crystal & symmetry & theory & result \\
\hline
intermetallic Ag$_{2}$Zn$_{2}$Al$_{3}$ & C2/m & DFT (r2SCAN) & formation energy per atom 0.03 eV atom⁻¹ \\
ZrTaFeRu & P4mm & DFT (r2SCAN) & lightness (L*) 78; CIE 1976 a* coordinate 0.00; yellowness (b*) 2; C* 2 \\